Simulation summary

As3GeSc4 (Pm-3m, cubic) by r2SCAN meta-GGA -> line resistivity at 8 nm linewidth and 300 K (square cross-section, r2SCAN) 50.0 μΩ-cm
nitrogen(III) fluoride (NF3) (P6_3mc, hexagonal) by rev-vdW-DF2 -> mean atomic volume 15.5 Å3/atom
CsInO2 (I-42d, tetragonal) by HSE06 hybrid DFT -> calculated energy gap 3.37 eV
K7Nb6O21Sb (Cm, monoclinic), non-spin-polarized by r2SCAN meta-GGA -> calculated energy gap 2.46 eV
AsCsSr (P4/nmm, tetragonal) by HSE06 hybrid DFT -> calculated energy gap 1.72 eV
Cu3NaSe4Ti (P-43m, cubic) by HSE06 hybrid DFT -> net magnetic moment μ 0.00 μ_B/atom
cubic spinel zinc germanate (Fd-3m, cubic) by a calculation of effective masses (r2SCAN on HSE06's structure, without spin-orbit coupling) -> energy separation between the VBM and the opposite-spin valence band edge 0.00 eV
KHgSb (P63/mmc) by r2SCAN meta-GGA -> mean atomic volume 34.6 Å3/atom
GeP4Sn (Pnma, orthorhombic), temperature: 300, bands: hse06, carriers: holes, doping: 19 by perturbation theory (r2SCAN) -> electronic relative permittivity εel provided to AMSET 9.6
GaPa2Ru3 (P6_3/mmc, hexagonal) by r2SCAN meta-GGA -> net magnetic moment μ 0.00 μ_B/atom
AgBaS3Y (C2/m, monoclinic) by HSE06 hybrid DFT -> calculated smallest direct gap 1.91 eV
AsOS2Sb (P2_1/c, monoclinic) by r2SCAN meta-GGA -> crystal density 4.33 g cm⁻³, decomposition energy (negative if stable) 42 meV atom⁻¹, E_coh per atom 3.40 eV per atom
P4Si5Zn (I4/m, tetragonal) by r2SCAN meta-GGA -> net magnetic moment μ 0.00 μ_B/atom
Cu5KNaP3 (R3m, rhombohedral) by r2SCAN+rVV10, from the optical spectrum -> intraband plasma frequency 4.43 eV
AlF6In3 (Pnnm, orthorhombic) by r2SCAN meta-GGA -> formation energy from the elements -2.63 eV per atom
yttrium dicarbide (YC2) (C2/m, monoclinic) by linear response in r2SCAN -> λep 0.18
CuGaGe2P4 (I-42m) by HSE06 hybrid DFT -> calculated smallest direct gap 0.94 eV, crystal density 4.29 g cm⁻³
potassium stannate (K2SnO3) (Cmc2_1, orthorhombic) by r2SCAN meta-GGA (remark: without LO-TO splitting) -> highest phonon wavenumber at q = 0 (without LO–TO splitting) 690 cm⁻¹
SrHgCl4 (I41/a) by r2SCAN+rVV10 -> net magnetic moment μ 0.00 μ_B/atom
Ba3F4Na2Po2 (I4/mmm, tetragonal) by r2SCAN+rVV10 -> formation energy from the elements -2.89 eV per atom
CLa2N6Si4 (Pnma, orthorhombic) by r2SCAN+rVV10 -> calculated EP at the smallest direct gap 0.00 eV
CsH4Sc (P4/mmm, tetragonal) by HSE06 hybrid DFT -> calculated smallest direct gap 2.73 eV
delafossite cuprous aluminate (R-3m, rhombohedral) by r2SCAN meta-GGA -> calculated smallest direct gap 2.86 eV
Li6PtTe2 (Fm-3m) by DFT (PBE) -> mean atomic volume 19.9 Å3/atom